CrVO5 (P4/n)
functional: r²SCAN+U
net spin moment: 0.0 μB per atom

NaTiBr4 (P2_1/c)
functional: r²SCAN+rVV10
remark: the magnetic order is undecided
net spin moment: 0.2 μB per atom

Nb4Se (P42/m)
functional: r²SCAN
net spin moment: 0.0 μB per atom

orthorhombic silver(I) sulfate
functional: r²SCAN+D4
net spin moment: 0.0 μB per atom

LiTeO2Br (P2_1/m)
functional: r²SCAN+rVV10
net spin moment: 0.0 μB per atom

NaF(BF4) (P-1)
functional: r²SCAN
net spin moment: 0.0 μB per atom

Mn3CN (C2/m)
functional: r²SCAN
net spin moment: 0.0 μB per atom

PbSnMo2S6 (P1)
functional: r²SCAN+rVV10
net spin moment: 0.0 μB per atom